SnZn$_2$GeO$_6$ in C2/m by SCAN (remark: doubtful: it includes the strain energy of another functional's geometry) -> alloy formation enthalpy from the C2/m parent compounds ZnSnO$_3$ and ZnGeO$_3$ 6.991 meV per atom